Computed values

ωB97M-V//r²SCAN+rVV10 run on CoCp(CO)2 adsorbed on β-Si3N4(0001) with 6.0 OH and 6.0 NH per nm², non-dissociative adsorption, θ = 0.67 nm⁻² (remark: not checked against measurements; the surface is metastable, as it has a lower form) finished: adsorption energy (negative if bound) = -0.69 eV
r²SCAN-D4//ωB97X-D3(BJ) run on the gas-phase dissociative electron attachment e⁻ + HfHF → HfF⁻ + H (remark: not checked against measurements) finished: thermochemical threshold energy at 0 K = 2.52 eV
HSE06 on r²SCAN geometries run on amorphous InGaZnO₄, O atom (bonded to 1 Ga and 2 Zn; 3.82 Å from the defect) at interstitial H (charge +1; as a hydroxyl; nearest metals Zn at 2.3 Å, Zn at 2.6 Å, Zn at 2.6 Å, Zn at 2.7 Å and Ga at 2.8 Å) (remark: such values missed their lab check; a learned potential made the glass) finished: quadrupole coupling C_Q of ¹⁷O = 5.33 MHz
hybrid DFT (HSE06) run on tetragonal LuNi₂Si₂ (space group I4/mmm), at the r2SCAN equilibrium geometry finished: product ρλ of resistivity and mean free path (constant mean free path, along a) = 11.9 ×10⁻¹⁶ Ω m², product ρλ of resistivity and mean free path (constant mean free path, along c) = 7.09 ×10⁻¹⁶ Ω m², product ρλ of resistivity and mean free path (constant mean free path, from the conductivity's mean over directions) = 9.69 ×10⁻¹⁶ Ω m²